- Re3VS4Te4 (R3m): GGA-PBEsol electronic DOS in a window of about ±0.4 eV centered on the Fermi energy 0.433 states/eV per atom
- PbFe4As10O22 (P-1), -0.5% biaxial strain in the (001) plane: r2SCAN+rVV10 (remark: not the ground state) maximum first-shell Pb–neighbour separation r_max 2.912 angstrom
- Sr4Ir4Ga2SnGe (I4mm): PET-OMAD-S (machine-learned potential) ΔE_f -0.52 eV per atom
- intermetallic Ti6Co5Cu (Immm): GGA-PBEsol electronic DOS in a window of about ±0.4 eV centered on the Fermi energy 1.116 states/eV per atom, spin polarization near the Fermi level 12.10 %, maximum local spin moment 0.778 μ_B